crystal  symmetry  system  functional  result
nickel boride Ni<sub>5</sub>B<sub>3</sub>  Fmmm  substitutional gold on the nickel site (AuNi) (4-fold site), substitution level 1/20  BEEF-vdW  electronic density of states near the Fermi level (within about 0.4 eV) 0.512 states/eV per atom
Sr-Pt-Pd compound Sr<sub>3</sub>PtPd<sub>8</sub>  C2/m  neutral strontium self-interstitial (Sr<sub>i</sub>), 36-atom host supercell  HSE12  electronic density of states near the Fermi level (within about 0.4 eV) 0.343 states/eV per atom
Hf-Ti-Bi compound HfTi<sub>2</sub>Bi  P2<sub>1</sub>/m  -  vdW-DF  electronic density of states near the Fermi level (within about 0.4 eV) 0.801 states/eV per atom
ordered Sn<sub>0.0625</sub>Ge<sub>0.9375</sub>  P-42m  -  OFR2  electronic density of states near the Fermi level (within about 0.4 eV) 0.040 states/eV per atom
platinum nickel silicide Pt<sub>5</sub>Ni<sub>2</sub>Si  Pbam  neutral antisite silicon on the nickel sublattice (SiNi), 32-atom host supercell  r2SCAN  electronic density of states near the Fermi level (within about 0.4 eV) 0.667 states/eV per atom; spin polarization near E<sub>F</sub> -45.03 %; net spin magnetisation per cell 8.715 Bohr magnetons; maximum local spin moment 1.044 Bohr magnetons
Ir3PtCu4  C2/m  Ag substituting for Ir (next to 8 Cu, 2 Ir and 2 Pt), 16.7% Ag  rVV10  electronic density of states near the Fermi level (within about 0.4 eV) 0.908 states/eV per atom
Sc<sub>4</sub>Ge<sub>2</sub>N  I4/mmm  substitutional sulfur on the nitrogen site (SN), substitution level 1/5  PBEsol  electronic density of states near the Fermi level (within about 0.4 eV) 0.634 states/eV per atom
Mg-La-Y compound Mg<sub>5</sub>LaY<sub>2</sub>  I4/mmm  neutral boron interstitial (B<sub>i</sub>), 40-atom host supercell  LDA  electronic density of states near the Fermi level (within about 0.4 eV) 0.777 states/eV per atom